Task: estimate the r2SCAN+DMFT at 600 K with no U on the anions result for Nb3O8V3 (P21).
Answer: threshold energy hν for an absorption coefficient of 5 per μm (insulator, DMFT) 1.1 eV, DMFT solar absorptance of an insulating film 200 nm thick 80 %, DMFT absorption coefficient at 633 nm 20.8 per μm and reflectivity at 633 nm (DMFT) 32 %